amorphous SiO$_2$ film surface with an areal OH density of 4.1/nm², reaction [C2H3O2]* + HfCp2Cl2 → Cl* + [C2H3O2]Hf(C5H5)2Cl (HfCp2Cl2 = dichlorobis(cyclopentadienyl)hafnium) at a full inhibitor layer of acetic acid (bound by AcOH + OH* → C2H3O2* + H2O; 3.4 per nm²), less one molecule per cell,, supercell area of 1.45 nm² by r2SCAN+rVV10 (remark: one patch of a glass that a learned potential made; the slab has a lower form) => Bader charge of the reacting Si atom at the transition state 3.25 e, Bader charge of the reacting O atom at the transition state -1.31 e, Bader charge of the reacting Hf atom at the transition state 2.30 e, Bader charge of the reacting Cl atom at the transition state -0.74 e